Computed values

Task: estimate the r2SCAN meta-GGA result for tetragonal CeLaCo2Si2 (P4mm, no. 99) (+1% biaxial strain in the (001) plane) (remark: doubtful).
Answer: net magnetization 0.02 μ_B/atom

Task: estimate the DFT (PBEsol) result for trigonal Ag2MnN2 (P-3m1, no. 164).
Answer: net magnetization 0.48 μ_B/atom

Task: estimate the optB88-vdW result for Hf2VRu3Si3 (Amm2).
Answer: net magnetization 0.10 μ_B/atom

Task: estimate the DFT (PBE) result for Fe3CoNi8 (P2/m) (+1.5% uniaxial strain along [001]).
Answer: net magnetization 1.27 μ_B/atom

Q: What does DFT-LDA give for orthorhombic CoAg2Cu (Pmm2, no. 25) (at 6 GPa)?
A: The net magnetization is 0.41 μ_B/atom.

Task: estimate the DFT (PBEsol) result for rhombohedral RuCo (R-3m, no. 166).
Answer: net magnetization 0.00 μ_B/atom

Task: estimate the vdW-DF-cx result for rhombohedral ScBiFe2O6 (R3, no. 146) (spins ferromagnetic).
Answer: net magnetization 0.60 μ_B/atom

Task: estimate the DFT (PBEsol) result for cubic ErZnPb (F-43m, no. 216) (-1.5% biaxial strain in the (001) plane) (remark: not the ground state).
Answer: net magnetization 0.77 μ_B/atom

Q: What does rev-vdW-DF2 give for hexagonal WVSe2Te2 (P-6m2, no. 187) (spins ferromagnetic)?
A: The net magnetization is 0.12 μ_B/atom.

Q: What does r2SCAN meta-GGA give for tetragonal SrCr2As2 (I4/mmm, no. 139) (+2.4% uniaxial strain along [001]) (remark: doubtful: it relaxed to a cell whose proportions differ from the given one's by over 8%)?
A: The net magnetization is 0.00 μ_B/atom.

Q: What does r2SCAN meta-GGA give for C14 TiMn2 (+1.2% biaxial strain in the (0001) plane)?
A: The net magnetization is 1.58 μ_B/atom.

Task: estimate the r2SCAN meta-GGA result for Ni2Fe2N (P4/mmm).
Answer: net magnetization 1.36 μ_B/atom

Task: estimate the LDA (VWN) result for Mn2SeTe (P-6m2).
Answer: net magnetization 0.00 μ_B/atom

Q: What does PBE+U give for orthorhombic Gd2Ir5B4 (Pbam, no. 55)?
A: The net magnetization is 1.28 μ_B/atom.

Q: What does r2SCAN meta-GGA give for hexagonal FeCo2Ni (P-6m2, no. 187)?
A: The net magnetization is 1.75 μ_B/atom.

Q: What does r2SCAN meta-GGA give for orthorhombic Rh3CoO6 (Amm2, no. 38)?
A: The net magnetization is 0.27 μ_B/atom.